Calculations on Sc$_{4}$In$_{3}$N$_{7}$ [R3] with r2SCAN yield a cell parameter a of 8.547 angstrom and a length of lattice vector c of 7.918 angstrom.
With r2SCAN, we obtain for phosphorus at the oxygen position (site 1 of 3) in Sr$_{2}$SnO$_{4}$ (distrontium stannate) [P4$_{2}$/ncm] (substituted fraction x = 1/16) a cell parameter a of 5.995 angstrom, a length of lattice vector c of 12.35 angstrom, a mean distance between the dopant and its 2 nearest neighbours of 2.431 angstrom and a volumetric strain based on volume per atom of 6.583 %.
With PBEsol, we obtain for Cu2HgSnSe3S [Cm] a computed VBM–CBM gap of 0.0 eV.
Calculations on BaTlSb (10-10) [P6$_{3}$mc] (t$_{film}$ = 12.6 Å) with PBEsol yield an ionisation energy of 3.3 eV.
Calculations on a neutral lanthanum vacancy defect in La$_{2}$ScPt$_{3}$Si$_{4}$ [P-4m2] (supercell of 30 atoms) with optB88-vdW yield a density of states N(E) averaged over approximately E$_{F}$ ± 0.4 eV of 0.493 states/eV per atom.
With r2SCAN, we obtain for Si substituting for Sb in La2YSb2 [P4/mbm] (1 in 16) a substitution energy of 1.1 eV.
Calculations on HfCoNiIn (110) [F-43m] (t$_{film}$ = 6.6 Å) with HSEsol yield a total magnetic moment per atom of 0.3 Bohr magnetons per atom.
With PBEsol, we obtain for the (110) surface of Sc3GaO [Cmcm] (6.4 Å film) an E$_{vac}$ − E$_{F}$ of 3.2 eV.
With PBEsol, we obtain for Ba2CaMg3 [P4/mmm] a density of states N(E) averaged over approximately E$_{F}$ ± 0.4 eV of 0.930 states/eV per atom.
With SOGGA, we obtain for YRhZn$_{3}$Cd [R3m] (remark: doubtful: the gap is so narrow that the bands may be inverted) an electron band mass of 0.71 m_0.
With SCAN+rVV10, we obtain for Rh$_{3}$Sn (100) [I4/mmm] (t$_{film}$ = 7.9 Å) an E$_{vac}$ − E$_{F}$ of 4.8 eV.
With r²SCAN+D3(BJ)-ATM, we obtain for MgBe$_{2}$N$_{2}$ (10-11) [P-3m1] (t$_{film}$ = 6.8 Å) a computed E$_{g}$^dir of 3.192 eV.
With HSE06, we obtain for lithium at the silicon position (9-fold site) in Pt$_{2}$Si (diplatinum silicide) [P31m] (substituted fraction x = 1/9) a density of states N(E) averaged over approximately E$_{F}$ ± 0.4 eV of 0.241 states/eV per atom.
With r²SCAN+rVV10, we obtain for NbNiGe (010) [Pnma] (t$_{film}$ = 3.7 Å) an E$_{vac}$ − E$_{F}$ of 4.5 eV.
With LDA, we obtain for Ir$_{3}$Rh (0001) [P6$_{3}$/mmc] (t$_{film}$ = 11.0 Å) a density of states N(E) averaged over approximately E$_{F}$ ± 0.2 eV of 1.391 states/eV per atom.
With HSE06, we obtain for HgSbTeI (010) [Cm] (t$_{film}$ = 10.6 Å) a γ$_{surf}$ of 0.3 J/m^2.